Simulation summary

Compound	Symmetry	System	Functional	Result
Ga12O17	P-1	-	r2SCAN	bulk modulus B 168 GPa
LaNiIrAs$_{2}$	P4/nmm	(101) face, no spin	r2SCAN	surface formation energy 0.95 J/m²